Calculated properties

1. orthorhombic CaYAuS3 (space group Cmcm, orthorhombic): r2SCAN energy offset between the first and second valence bands 0.01 eV
2. hexagonal KCuTe (space group P63/mmc, hexagonal): r2SCAN+rVV10 energy offset between the first and second valence bands 0.00 eV
3. Sr5Pt2Ga5 (space group C2/m): r2SCAN optical absorption per unit volume of a small spherical particle in water between 400 and 700 nm 35 μm²/μm³, optical absorption per unit volume of a small spherical particle in water between 700 and 1350 nm 6.7 μm²/μm³
4. monoclinic Zr3FeSi3 (space group C2/m, monoclinic): r2SCAN elastic tensor component C44 123 GPa, elastic tensor component C55 90.7 GPa, elastic tensor component C66 106 GPa, elastic tensor component C15 -10.2 GPa, elastic tensor component C25 8.2 GPa, elastic tensor component C35 3.7 GPa